Computed values

Calculations on a 5-layer stack of MoS2 in AbA CaC AbA BaB AbA stacking (anion positions in capital letters, lowest atomic plane first) with DFT-LDA (remark: not checked against measurements; the LDA lacks long-range dispersion) yield a layer-layer binding energy per vdW interface of 12.72 meV Å⁻².
With DFT-LDA, we obtain for AbA/BaB/AbA/BaB-stacked 4-layer WS$_2$ (anion positions in capital letters, lowest atomic plane first) (remark: not checked against measurements; the LDA lacks long-range dispersion) a layer-layer binding energy per vdW interface of 12.68 meV Å⁻².